Simulation summary

formula	space group	experiment	functional	formation energy [eV per atom]
MgGeF6·6H2O	P21/c	-	r2SCAN+rVV10	-1.73
Lu1 Zn2	Imma, #74	-	DFT (r2SCAN)	-0.42
Pd3Si	C2/m	Pd3Si (Pnma): formation enthalpy = -253 kJ/mol (298 K)	DFT (r2SCAN)	-0.54
Co8 Ir1 S8	Fm-3m, #225	-	DFT (r2SCAN)	-0.45